{"formula": "diamond cubic Si", "sg": "Fd-3m", "case": "interstitial vanadium (V, which isn't a vacancy), charge +2, spin 3/2, about Td symmetry, nucleus: Si with 4 Si at 2.35 to 2.36 Å, 4.53 Å from the atom with the most spin, mean of 12 alike", "xc": "hybrid DFT (HSE06)", "N↑ − N↓ in the atom's Voronoi cell [electrons]": -0.002, "integrated p spin density inside the atomic PAW sphere [electrons]": -0.003, "integrated d spin density inside the atomic PAW sphere [electrons]": 0.001}
{"formula": "α-Al2O3", "sg": "R-3c", "case": "substitutional Sn on the Al site, charge 0, spin 1/2, about C3 symmetry, nucleus: O with 4 Al at 1.82 to 2.00 Å, 4.21 Å from the atom with the most spin, mean of 3 alike", "xc": "r2SCAN on HSE06 geometries", "remark": "this charge is never the stable one", "N↑ − N↓ in the atom's Voronoi cell [electrons]": 0.006}
{"formula": "alpha-quartz SiO2", "sg": "P3221", "case": "Mg on Si's site next to interstitial F, charge -2, spin 1/2, about C1 symmetry, nucleus: Si with 4 O at 1.64 to 1.69 Å and 1 F at 1.77 Å, 1.67 Å from the atom with the most spin", "xc": "DD-PBE0 on HSE06 geometries", "N↑ − N↓ in the atom's Voronoi cell [electrons]": -0.015}
{"formula": "beta-Ga2O3", "sg": "C2/m", "case": "substitutional Ti on the Ga site next to a vacant Ga site, charge 0, spin 1, on the Ga site with 4 O at a mean 1.84 Å and the Ga site with 4 O at a mean 1.84 Å, about C2h symmetry, nucleus: Ti with 6 O at 1.96 to 1.97 Å, part of the defect, 3.71 Å from the atom with the most spin", "xc": "PBEsol on HSE06 geometries", "N↑ − N↓ in the atom's Voronoi cell [electrons]": -0.003}
{"formula": "wurtzite GaN", "sg": "P63mc", "case": "Ge on N's site, charge +2, spin 3/2, about C3v symmetry, nucleus: Ga with 4 N at 1.92 to 1.96 Å, 5.0 Å from the atom with the most spin, mean of 6 alike", "xc": "r2SCAN on HSE06 geometries", "N↑ − N↓ in the atom's Voronoi cell [electrons]": 0.007}
{"formula": "zinc-blende Si0.5Ge0.5", "sg": "F-43m", "case": "vacant Si site next to the H interstitial, an ordered alloy, charge 0, spin 1/2, about Cs symmetry, nucleus: Ge with 3 Si at 2.39 to 2.40 Å, with the most spin", "xc": "r2SCAN on HSE06 geometries", "N↑ − N↓ in the atom's Voronoi cell [electrons]": 0.402}
{"formula": "β-Si3N4", "case": "Ta interstitial, charge -2, spin 1/2, about C1 symmetry, nucleus: Si with 4 N at 1.78 to 1.83 Å, 2.58 Å from the atom with the most spin", "xc": "DD-PBE0 on HSE06 geometries", "remark": "a lower, rearranged state exists", "N↑ − N↓ in the atom's Voronoi cell [electrons]": 0.002}
{"formula": "monoclinic ZrO2", "case": "substitutional F on the O site next to the H interstitial, charge +1, spin 1/2, on the O site with 3 Zr at a mean 2.09 Å, about C1 symmetry, nucleus: Zr with 7 O at 2.08 to 2.25 Å, 3.25 Å from the atom with the most spin", "xc": "PBEsol on HSE06 geometries", "remark": "this charge is never the stable one", "N↑ − N↓ in the atom's Voronoi cell [electrons]": 0.123}
{"formula": "HfO2", "sg": "Pca21", "case": "vacant Hf site next to a vacant O site, charge -3, spin 1/2, on the O site with 3 Hf at a mean 2.10 Å, about C1 symmetry, nucleus: Hf with 6 O at 2.01 to 2.24 Å, 3.5 Å from the atom with the most spin", "xc": "PBEsol on HSE06 geometries", "remark": "the electron may be partly the host's own", "N↑ − N↓ in the atom's Voronoi cell [electrons]": 0.240}
{"formula": "zinc-blende GaP", "case": "Ga interstitial, charge +2, spin 1/2, about Td symmetry, nucleus: P with 4 Ga at 2.35 to 2.36 Å, 9.74 Å from the atom with the most spin, mean of 12 alike", "xc": "hybrid DFT (HSE06)", "N↑ − N↓ in the atom's Voronoi cell [electrons]": 0.003, "integrated p spin density inside the atomic PAW sphere [electrons]": 0.002}
{"formula": "HfSiO4", "sg": "I41/amd", "case": "vacancy of O next to interstitial H, charge -2, spin 1/2, about C1 symmetry, nucleus: Si with 3 O at 1.70 to 1.72 Å, 2.7 Å from the atom with the most spin", "xc": "hybrid DFT (HSE06)", "N↑ − N↓ in the atom's Voronoi cell [electrons]": 0.087, "s contribution to the site's PAW-sphere spin magnetisation [electrons]": -0.005, "integrated p spin density inside the atomic PAW sphere [electrons]": 0.010, "integrated d spin density inside the atomic PAW sphere [electrons]": 0.014}
{"formula": "4H-SiC", "sg": "P63mc", "case": "Al on Si's site next to interstitial H, 4H polytype, charge -1, spin 1/2, on the quasi-cubic site of Si, about Cs symmetry, nucleus: Si with 4 C at 1.88 to 1.89 Å, 3.98 Å from the atom with the most spin", "xc": "DD-PBE0 on HSE06 geometries", "remark": "this charge is never the stable one", "N↑ − N↓ in the atom's Voronoi cell [electrons]": 0.016}
{"formula": "bixbyite In2O3", "sg": "Ia-3", "case": "substitutional Fe on the In site, charge 0, spin 5/2, on the In site with 6 O at a mean 2.19 Å, about C2 symmetry, nucleus: In with 6 O at 2.13 to 2.24 Å, 3.83 Å from the atom with the most spin, mean of 2 alike", "xc": "hybrid DFT (HSE06)", "N↑ − N↓ in the atom's Voronoi cell [electrons]": 0.003, "s contribution to the site's PAW-sphere spin magnetisation [electrons]": 0.001, "integrated p spin density inside the atomic PAW sphere [electrons]": 0.002, "integrated d spin density inside the atomic PAW sphere [electrons]": 0.001}
{"formula": "rutile SnO2", "case": "substitutional Mg on the Sn site, charge +1, spin 3/2, about Cs symmetry, nucleus: Sn with 6 O at 2.00 to 2.18 Å, 2.18 Å from the atom with the most spin, mean of 2 alike", "xc": "r2SCAN on HSE06 geometries", "remark": "a lower, rearranged state exists; the ground state is unsure", "N↑ − N↓ in the atom's Voronoi cell [electrons]": -0.008}
{"formula": "sinoite (Si2N2O)", "case": "substitutional B on the Si site next to the H interstitial, charge +1, spin 1/2, about C1 symmetry, nucleus: Si with 1 O at 1.61 Å and 3 N at 1.70 to 1.82 Å, 1.82 Å from the atom with the most spin", "xc": "hybrid DFT (HSE06)", "N↑ − N↓ in the atom's Voronoi cell [electrons]": -0.003, "s contribution to the site's PAW-sphere spin magnetisation [electrons]": -0.003, "integrated p spin density inside the atomic PAW sphere [electrons]": -0.008, "integrated d spin density inside the atomic PAW sphere [electrons]": 0.002}